Relaxed structures from a DFT study of Cd on Ga's site at the threading edge (a-type) dislocation in GaN (P63mc)

They can include metastable forms and reference structures, such as a clean host or a free molecule. Learned potentials proposed many of the starting structures, and made any amorphous part.

The defect in the perfect supercell (CdGa335N336, charge +1, net moment 2 μB), relaxed in r2SCAN:
672
Lattice="17.5099 -19.2996 0 20.6935 19.2996 0 0 0 10.3674" pbc="T T T"
Cd 17.507 -17.457 0.009
Ga 20.711 -11.926 -0.001
Ga 1.613 -0.955 0.001
Ga 3.221 1.839 0.002
Ga 6.39 1.845 0
Ga 23.884 15.599 0
N 22.289 -14.701 1.949
N 11.141 -11.945 1.948
N 14.321 -11.94 1.95
N 17.511 -11.941 1.947
N 23.88 -11.945 1.949
N 9.55 -9.189 1.948
N 12.732 -9.186 1.949
N 15.918 -9.186 1.949
N 19.103 -9.186 1.949
N 22.289 -9.186 1.949
N 25.471 -9.188 1.948
N 7.959 -6.434 1.949
N 11.142 -6.431 1.948
N 14.326 -6.431 1.948
N 17.51 -6.43 1.948
N 20.695 -6.43 1.948
N 23.879 -6.431 1.948
N 27.062 -6.432 1.948
N 30.245 -6.434 1.948
N 6.368 -3.678 1.949
N 9.551 -3.675 1.949
N 12.735 -3.675 1.948
N 15.919 -3.674 1.948
N 19.102 -3.674 1.948
N 22.286 -3.675 1.948
N 25.47 -3.675 1.948
N 28.653 -3.676 1.948
N 31.836 -3.678 1.948
N 4.779 -0.921 1.948
N 7.961 -0.918 1.949
N 11.144 -0.918 1.948
N 14.327 -0.918 1.948
N 17.511 -0.918 1.948
N 20.694 -0.918 1.947
N 23.877 -0.918 1.948
N 27.06 -0.919 1.948
N 30.243 -0.919 1.948
N 33.426 -0.921 1.946
N 9.554 1.84 1.949
N 12.736 1.839 1.948
N 15.919 1.838 1.948
N 19.102 1.838 1.947
N 22.285 1.838 1.947
N 25.468 1.838 1.948
N 28.65 1.839 1.948
N 31.83 1.84 1.949
N 35.018 1.836 1.95
N 7.962 4.597 1.949
N 11.145 4.596 1.948
N 14.327 4.595 1.948
N 17.511 4.595 1.947
N 20.694 4.594 1.947
N 23.877 4.595 1.948
N 27.06 4.595 1.948
N 30.243 4.596 1.948
N 33.426 4.598 1.947
N 9.553 7.354 1.948
N 12.736 7.352 1.948
N 15.919 7.351 1.948
N 19.102 7.35 1.948
N 22.285 7.351 1.948
N 25.469 7.351 1.948
N 28.652 7.352 1.948
N 11.144 10.11 1.948
N 14.327 10.107 1.948
N 17.51 10.107 1.948
N 20.694 10.106 1.948
N 23.877 10.107 1.948
N 27.061 10.108 1.948
N 15.918 12.862 1.948
N 19.102 12.862 1.948
N 22.286 12.862 1.949
N 25.47 12.862 1.949
N 17.509 15.615 1.95
N 20.694 15.618 1.948
N 15.92 -14.698 1.951
N 19.103 -14.697 1.952
N 20.7 -11.94 1.95
N 1.597 -0.922 1.953
N 36.608 -0.922 1.951
N 3.188 1.836 1.953
N 6.374 1.841 1.951
N 23.879 15.615 1.951
N 17.513 -17.461 2.164
Ga 14.326 -15.622 2.583
Ga 17.511 -15.608 2.626
Ga 20.695 -15.62 2.585
Ga 12.732 -12.863 2.588
Ga 15.916 -12.856 2.587
Ga 19.105 -12.855 2.587
Ga 22.29 -12.862 2.589
Ga 11.142 -10.107 2.588
Ga 14.325 -10.101 2.589
Ga 17.511 -10.102 2.588
Ga 20.697 -10.1 2.589
Ga 23.88 -10.105 2.588
Ga 27.062 -10.108 2.587
Ga 9.552 -7.351 2.587
Ga 25.47 -7.35 2.587
Ga 28.652 -7.352 2.587
Ga 12.734 -7.348 2.588
Ga 15.919 -7.347 2.587
Ga 19.103 -7.347 2.587
Ga 22.287 -7.347 2.587
Ga 4.78 -4.601 2.59
Ga 7.962 -4.596 2.588
Ga 11.144 -4.593 2.587
Ga 14.327 -4.592 2.587
Ga 17.511 -4.592 2.587
Ga 20.694 -4.592 2.587
Ga 23.878 -4.592 2.587
Ga 27.06 -4.595 2.587
Ga 30.242 -4.597 2.587
Ga 3.19 -1.846 2.588
Ga 6.372 -1.84 2.589
Ga 9.554 -1.838 2.588
Ga 12.737 -1.837 2.587
Ga 15.919 -1.836 2.587
Ga 19.102 -1.836 2.586
Ga 22.285 -1.836 2.586
Ga 25.468 -1.837 2.587
Ga 28.65 -1.839 2.587
Ga 31.832 -1.841 2.587
Ga 35.014 -1.846 2.586
Ga 1.605 0.911 2.629
Ga 4.785 0.917 2.588
Ga 7.966 0.919 2.59
Ga 11.147 0.92 2.588
Ga 14.329 0.92 2.587
Ga 17.511 0.92 2.586
Ga 20.694 0.92 2.586
Ga 23.876 0.919 2.586
Ga 27.058 0.919 2.587
Ga 30.239 0.918 2.588
Ga 33.421 0.917 2.586
Ga 36.601 0.911 2.624
Ga 6.372 3.679 2.59
Ga 9.554 3.678 2.588
Ga 12.737 3.677 2.587
Ga 15.919 3.676 2.587
Ga 19.102 3.676 2.586
Ga 22.285 3.676 2.586
Ga 25.468 3.676 2.587
Ga 28.65 3.677 2.587
Ga 31.833 3.678 2.588
Ga 7.962 6.436 2.588
Ga 11.145 6.434 2.587
Ga 14.327 6.433 2.587
Ga 17.51 6.432 2.587
Ga 20.694 6.431 2.587
Ga 23.877 6.432 2.587
Ga 27.06 6.433 2.587
Ga 30.242 6.435 2.588
Ga 12.735 9.189 2.587
Ga 15.918 9.188 2.587
Ga 19.102 9.187 2.587
Ga 22.285 9.187 2.587
Ga 25.469 9.188 2.587
Ga 28.652 9.19 2.587
Ga 14.325 11.944 2.587
Ga 17.509 11.943 2.587
Ga 20.694 11.942 2.588
Ga 23.878 11.943 2.588
Ga 27.063 11.945 2.588
Ga 15.914 14.698 2.588
Ga 19.101 14.698 2.588
Ga 22.286 14.698 2.589
Ga 20.694 17.458 2.584
N 14.322 -15.62 4.533
N 20.699 -15.62 4.536
N 12.733 -12.863 4.541
N 15.916 -12.855 4.538
N 19.105 -12.855 4.538
N 22.288 -12.863 4.542
N 11.142 -10.107 4.54
N 14.325 -10.103 4.541
N 17.511 -10.104 4.541
N 20.696 -10.102 4.541
N 23.879 -10.107 4.54
N 27.062 -10.108 4.54
N 9.552 -7.351 4.54
N 25.47 -7.351 4.54
N 28.653 -7.352 4.54
N 12.734 -7.349 4.54
N 15.918 -7.349 4.54
N 19.103 -7.348 4.54
N 22.287 -7.348 4.54
N 4.779 -4.6 4.542
N 7.961 -4.596 4.541
N 11.143 -4.594 4.54
N 14.327 -4.593 4.54
N 17.511 -4.593 4.54
N 20.694 -4.593 4.54
N 23.878 -4.593 4.54
N 27.061 -4.595 4.54
N 30.243 -4.596 4.54
N 3.191 -1.846 4.54
N 6.37 -1.839 4.542
N 9.553 -1.838 4.541
N 12.736 -1.837 4.54
N 15.919 -1.837 4.54
N 19.102 -1.837 4.539
N 22.286 -1.837 4.539
N 25.469 -1.837 4.54
N 28.652 -1.838 4.54
N 31.834 -1.84 4.54
N 35.013 -1.846 4.537
N 4.786 0.917 4.54
N 7.964 0.919 4.542
N 11.145 0.919 4.54
N 14.328 0.92 4.54
N 17.511 0.92 4.539
N 20.694 0.919 4.539
N 23.877 0.919 4.539
N 27.059 0.919 4.54
N 30.24 0.918 4.54
N 33.419 0.917 4.537
N 6.37 3.678 4.542
N 9.553 3.677 4.541
N 12.736 3.676 4.54
N 15.919 3.676 4.539
N 19.102 3.676 4.539
N 22.285 3.676 4.539
N 25.469 3.676 4.54
N 28.651 3.677 4.54
N 31.834 3.677 4.54
N 7.961 6.435 4.541
N 11.144 6.434 4.54
N 14.327 6.433 4.54
N 17.51 6.432 4.539
N 20.694 6.432 4.539
N 23.877 6.432 4.54
N 27.061 6.433 4.54
N 30.244 6.434 4.54
N 12.735 9.19 4.54
N 15.918 9.189 4.54
N 19.102 9.188 4.54
N 22.286 9.188 4.54
N 25.47 9.189 4.54
N 28.653 9.19 4.54
N 14.325 11.945 4.54
N 17.51 11.944 4.54
N 20.694 11.944 4.54
N 23.878 11.945 4.541
N 27.063 11.945 4.541
N 15.915 14.699 4.54
N 19.102 14.7 4.541
N 22.287 14.7 4.542
N 20.694 17.454 4.535
N 17.511 -15.6 4.579
N 1.612 0.907 4.581
N 36.594 0.908 4.577
Ga 17.51 -17.46 5.171
Ga 15.906 -14.691 5.178
Ga 19.114 -14.691 5.18
Ga 22.29 -14.7 5.18
Ga 11.14 -11.945 5.179
Ga 14.322 -11.94 5.178
Ga 17.511 -11.941 5.179
Ga 20.699 -11.939 5.179
Ga 23.881 -11.944 5.179
Ga 9.55 -9.189 5.179
Ga 12.732 -9.185 5.179
Ga 15.918 -9.185 5.179
Ga 19.103 -9.185 5.179
Ga 22.289 -9.185 5.179
Ga 25.472 -9.188 5.179
Ga 7.96 -6.434 5.179
Ga 11.142 -6.431 5.179
Ga 14.326 -6.43 5.179
Ga 17.511 -6.429 5.179
Ga 20.695 -6.429 5.179
Ga 23.879 -6.43 5.178
Ga 27.062 -6.432 5.178
Ga 30.244 -6.435 5.179
Ga 6.37 -3.678 5.18
Ga 9.552 -3.676 5.179
Ga 12.736 -3.674 5.179
Ga 15.919 -3.674 5.178
Ga 19.102 -3.674 5.178
Ga 22.286 -3.674 5.178
Ga 25.469 -3.675 5.178
Ga 28.652 -3.677 5.178
Ga 31.834 -3.679 5.179
Ga 1.596 -0.937 5.18
Ga 4.779 -0.921 5.18
Ga 7.963 -0.919 5.18
Ga 11.145 -0.918 5.179
Ga 14.328 -0.918 5.178
Ga 17.511 -0.918 5.178
Ga 20.694 -0.918 5.178
Ga 23.877 -0.918 5.178
Ga 27.059 -0.919 5.178
Ga 30.242 -0.92 5.178
Ga 33.425 -0.921 5.178
Ga 36.608 -0.937 5.178
Ga 3.2 1.844 5.18
Ga 6.375 1.84 5.179
Ga 9.556 1.839 5.179
Ga 12.738 1.839 5.179
Ga 15.92 1.838 5.178
Ga 19.102 1.838 5.178
Ga 22.285 1.838 5.178
Ga 25.467 1.838 5.178
Ga 28.648 1.839 5.178
Ga 31.829 1.839 5.178
Ga 35.004 1.844 5.177
Ga 7.964 4.598 5.18
Ga 11.146 4.596 5.179
Ga 14.328 4.595 5.178
Ga 17.511 4.594 5.178
Ga 20.694 4.594 5.178
Ga 23.876 4.594 5.178
Ga 27.059 4.595 5.178
Ga 30.241 4.597 5.179
Ga 33.424 4.599 5.178
Ga 19.102 7.35 5.178
Ga 22.285 7.35 5.178
Ga 9.554 7.354 5.179
Ga 12.736 7.352 5.178
Ga 15.919 7.35 5.178
Ga 25.468 7.351 5.178
Ga 28.651 7.352 5.179
Ga 11.144 10.109 5.179
Ga 14.326 10.106 5.178
Ga 17.51 10.105 5.178
Ga 20.694 10.105 5.179
Ga 23.877 10.106 5.179
Ga 27.061 10.107 5.179
Ga 15.917 12.861 5.179
Ga 19.102 12.86 5.179
Ga 22.286 12.861 5.179
Ga 25.47 12.861 5.179
Ga 17.507 15.615 5.178
Ga 20.694 15.616 5.179
Ga 23.881 15.615 5.179
N 17.509 -17.46 7.147
N 15.899 -14.689 7.122
N 19.122 -14.689 7.123
N 22.292 -14.7 7.134
N 11.14 -11.944 7.132
N 14.321 -11.939 7.131
N 17.511 -11.944 7.133
N 20.7 -11.939 7.132
N 23.881 -11.944 7.133
N 9.55 -9.189 7.132
N 12.732 -9.186 7.132
N 15.918 -9.186 7.132
N 19.103 -9.186 7.132
N 22.289 -9.185 7.132
N 25.471 -9.188 7.132
N 7.959 -6.433 7.132
N 11.142 -6.431 7.132
N 14.326 -6.431 7.132
N 17.511 -6.43 7.132
N 20.695 -6.43 7.132
N 23.879 -6.43 7.132
N 27.062 -6.432 7.132
N 30.245 -6.434 7.132
N 6.368 -3.677 7.133
N 9.551 -3.675 7.132
N 12.735 -3.675 7.132
N 15.919 -3.674 7.132
N 19.102 -3.674 7.131
N 22.286 -3.675 7.131
N 25.47 -3.675 7.131
N 28.653 -3.676 7.132
N 31.835 -3.678 7.132
N 1.594 -0.943 7.124
N 4.777 -0.92 7.135
N 7.961 -0.919 7.133
N 11.144 -0.918 7.132
N 14.327 -0.918 7.132
N 17.511 -0.918 7.131
N 20.694 -0.918 7.131
N 23.877 -0.918 7.131
N 27.06 -0.919 7.131
N 30.243 -0.919 7.132
N 33.427 -0.92 7.133
N 36.61 -0.944 7.121
N 3.204 1.849 7.125
N 6.375 1.84 7.133
N 9.555 1.839 7.132
N 12.736 1.839 7.132
N 15.919 1.838 7.131
N 19.102 1.838 7.131
N 22.285 1.838 7.131
N 25.468 1.838 7.131
N 28.649 1.839 7.131
N 31.829 1.839 7.131
N 34.999 1.849 7.121
N 7.963 4.597 7.133
N 11.145 4.596 7.132
N 14.327 4.595 7.131
N 17.511 4.595 7.131
N 20.694 4.594 7.131
N 23.877 4.595 7.131
N 27.059 4.595 7.132
N 30.241 4.597 7.132
N 33.423 4.599 7.133
N 9.553 7.354 7.132
N 12.736 7.352 7.132
N 15.919 7.351 7.131
N 19.102 7.35 7.131
N 22.285 7.351 7.131
N 25.469 7.351 7.132
N 28.651 7.353 7.132
N 11.144 10.11 7.132
N 14.327 10.107 7.131
N 17.51 10.106 7.132
N 20.694 10.106 7.132
N 23.877 10.107 7.132
N 27.061 10.108 7.132
N 15.917 12.861 7.132
N 19.102 12.861 7.132
N 22.286 12.861 7.132
N 25.47 12.862 7.132
N 17.507 15.614 7.131
N 20.694 15.615 7.133
N 23.88 15.615 7.132
Ga 17.51 -15.589 7.74
Ga 1.616 0.903 7.736
Ga 36.583 0.902 7.736
Ga 14.321 -15.619 7.771
Ga 20.7 -15.618 7.774
Ga 12.731 -12.861 7.77
Ga 15.913 -12.854 7.772
Ga 19.108 -12.854 7.773
Ga 22.29 -12.86 7.771
Ga 11.141 -10.106 7.771
Ga 14.324 -10.101 7.77
Ga 17.511 -10.102 7.77
Ga 20.697 -10.1 7.77
Ga 23.88 -10.105 7.771
Ga 27.062 -10.108 7.771
Ga 9.552 -7.351 7.771
Ga 28.652 -7.352 7.77
Ga 12.734 -7.347 7.77
Ga 15.919 -7.347 7.77
Ga 19.103 -7.347 7.77
Ga 22.287 -7.347 7.77
Ga 25.47 -7.35 7.77
Ga 4.78 -4.601 7.771
Ga 7.962 -4.596 7.771
Ga 11.144 -4.593 7.771
Ga 14.327 -4.592 7.77
Ga 17.511 -4.591 7.77
Ga 20.694 -4.592 7.77
Ga 23.878 -4.592 7.77
Ga 27.06 -4.595 7.77
Ga 30.242 -4.597 7.77
Ga 3.189 -1.848 7.772
Ga 6.371 -1.84 7.771
Ga 9.554 -1.838 7.771
Ga 12.737 -1.837 7.77
Ga 15.919 -1.836 7.77
Ga 19.102 -1.836 7.77
Ga 22.285 -1.836 7.77
Ga 25.468 -1.837 7.77
Ga 28.65 -1.839 7.77
Ga 31.832 -1.841 7.769
Ga 35.014 -1.849 7.771
Ga 4.786 0.919 7.772
Ga 7.966 0.919 7.771
Ga 11.147 0.92 7.771
Ga 14.329 0.92 7.77
Ga 17.511 0.92 7.77
Ga 20.693 0.92 7.77
Ga 23.876 0.919 7.77
Ga 27.057 0.919 7.77
Ga 30.238 0.918 7.769
Ga 33.418 0.919 7.771
Ga 6.373 3.679 7.771
Ga 9.555 3.678 7.771
Ga 12.737 3.677 7.771
Ga 15.919 3.676 7.77
Ga 19.102 3.676 7.77
Ga 22.285 3.676 7.77
Ga 25.467 3.676 7.77
Ga 28.649 3.677 7.77
Ga 31.831 3.678 7.77
Ga 7.963 6.436 7.771
Ga 11.145 6.434 7.771
Ga 14.327 6.433 7.77
Ga 17.51 6.432 7.77
Ga 20.694 6.431 7.77
Ga 23.877 6.432 7.77
Ga 27.059 6.433 7.77
Ga 30.242 6.435 7.77
Ga 12.735 9.189 7.77
Ga 15.918 9.188 7.77
Ga 19.102 9.187 7.77
Ga 22.285 9.187 7.77
Ga 25.469 9.188 7.771
Ga 28.652 9.19 7.771
Ga 14.324 11.944 7.77
Ga 17.509 11.942 7.771
Ga 20.694 11.942 7.771
Ga 23.878 11.943 7.771
Ga 27.063 11.945 7.771
Ga 15.914 14.697 7.77
Ga 19.1 14.697 7.77
Ga 22.287 14.697 7.771
Ga 20.693 17.452 7.772
N 17.511 -15.412 9.644
N 1.775 0.81 9.645
N 36.432 0.81 9.641
N 14.324 -15.62 9.727
N 20.697 -15.62 9.729
N 12.73 -12.861 9.724
N 22.291 -12.86 9.725
N 15.902 -12.827 9.724
N 19.119 -12.827 9.725
N 11.141 -10.106 9.724
N 14.322 -10.095 9.723
N 17.511 -10.097 9.723
N 20.7 -10.094 9.723
N 23.88 -10.105 9.724
N 27.062 -10.108 9.724
N 9.552 -7.351 9.724
N 25.47 -7.35 9.723
N 28.652 -7.352 9.723
N 12.733 -7.346 9.723
N 15.918 -7.346 9.723
N 19.103 -7.346 9.723
N 22.288 -7.346 9.723
N 4.784 -4.606 9.724
N 7.962 -4.597 9.724
N 11.144 -4.593 9.724
N 14.327 -4.592 9.723
N 17.511 -4.592 9.723
N 20.694 -4.592 9.723
N 23.878 -4.592 9.723
N 27.06 -4.595 9.723
N 30.242 -4.597 9.723
N 3.207 -1.871 9.725
N 34.997 -1.872 9.723
N 6.375 -1.842 9.724
N 9.554 -1.838 9.724
N 12.736 -1.837 9.723
N 15.919 -1.837 9.723
N 19.102 -1.837 9.723
N 22.285 -1.837 9.723
N 25.468 -1.837 9.723
N 28.65 -1.839 9.723
N 31.829 -1.843 9.723
N 4.812 0.915 9.725
N 7.971 0.918 9.724
N 11.147 0.919 9.724
N 14.328 0.919 9.723
N 17.511 0.92 9.723
N 20.694 0.919 9.723
N 23.876 0.919 9.723
N 27.057 0.919 9.723
N 30.233 0.917 9.723
N 33.392 0.915 9.723
N 6.373 3.679 9.725
N 9.554 3.677 9.724
N 12.736 3.676 9.724
N 15.919 3.676 9.723
N 19.102 3.676 9.723
N 22.285 3.676 9.723
N 25.468 3.676 9.723
N 28.65 3.677 9.724
N 31.831 3.679 9.723
N 7.963 6.436 9.724
N 11.144 6.434 9.724
N 14.327 6.433 9.723
N 17.51 6.432 9.723
N 20.694 6.432 9.723
N 23.877 6.432 9.723
N 27.06 6.433 9.723
N 30.242 6.435 9.723
N 12.734 9.189 9.723
N 15.918 9.188 9.723
N 19.102 9.187 9.723
N 22.286 9.188 9.723
N 25.47 9.189 9.724
N 28.653 9.19 9.724
N 14.324 11.943 9.723
N 17.509 11.943 9.724
N 20.694 11.942 9.724
N 23.878 11.943 9.724
N 27.064 11.944 9.724
N 15.91 14.693 9.723
N 19.101 14.696 9.724
N 22.287 14.696 9.724
N 20.694 17.455 9.728
Ga 15.904 -14.666 10.365
Ga 19.116 -14.666 10.366
Ga 22.294 -14.697 10.364
Ga 11.137 -11.943 10.363
Ga 14.31 -11.927 10.366
Ga 17.511 -11.933 10.362
Ga 23.885 -11.942 10.364
Ga 9.549 -9.189 10.363
Ga 12.729 -9.181 10.364
Ga 15.917 -9.182 10.363
Ga 19.105 -9.182 10.363
Ga 22.293 -9.18 10.364
Ga 25.473 -9.187 10.363
Ga 7.96 -6.435 10.363
Ga 11.141 -6.43 10.363
Ga 14.326 -6.429 10.363
Ga 17.511 -6.428 10.363
Ga 20.695 -6.428 10.363
Ga 23.88 -6.429 10.363
Ga 27.062 -6.432 10.362
Ga 30.244 -6.436 10.363
Ga 6.371 -3.681 10.364
Ga 9.553 -3.676 10.363
Ga 12.736 -3.674 10.363
Ga 15.919 -3.673 10.362
Ga 19.103 -3.673 10.362
Ga 22.286 -3.674 10.362
Ga 25.469 -3.675 10.362
Ga 28.651 -3.677 10.362
Ga 31.833 -3.681 10.363
Ga 36.59 -0.953 10.365
Ga 4.785 -0.925 10.364
Ga 7.965 -0.919 10.364
Ga 11.146 -0.918 10.363
Ga 14.328 -0.918 10.362
Ga 17.511 -0.918 10.362
Ga 20.694 -0.918 10.362
Ga 23.876 -0.918 10.362
Ga 27.058 -0.919 10.362
Ga 30.239 -0.92 10.363
Ga 33.419 -0.925 10.361
Ga 9.561 1.841 10.364
Ga 12.739 1.839 10.363
Ga 15.92 1.838 10.362
Ga 19.102 1.838 10.362
Ga 22.284 1.838 10.362
Ga 25.465 1.839 10.362
Ga 28.644 1.84 10.363
Ga 31.814 1.844 10.366
Ga 34.984 1.836 10.365
Ga 7.966 4.6 10.364
Ga 11.147 4.597 10.363
Ga 14.328 4.595 10.362
Ga 17.511 4.594 10.362
Ga 20.693 4.594 10.362
Ga 23.876 4.594 10.362
Ga 27.058 4.596 10.362
Ga 30.239 4.599 10.363
Ga 33.42 4.601 10.363
Ga 15.919 7.35 10.362
Ga 19.102 7.349 10.362
Ga 22.285 7.349 10.362
Ga 9.555 7.355 10.363
Ga 12.736 7.351 10.362
Ga 25.468 7.351 10.362
Ga 28.65 7.353 10.363
Ga 11.144 10.109 10.362
Ga 14.326 10.105 10.363
Ga 17.51 10.104 10.362
Ga 20.694 10.103 10.363
Ga 23.877 10.104 10.363
Ga 27.061 10.106 10.363
Ga 15.915 12.855 10.363
Ga 19.102 12.857 10.363
Ga 22.285 12.857 10.364
Ga 25.472 12.856 10.364
Ga 17.503 15.598 10.366
Ga 20.693 15.611 10.364
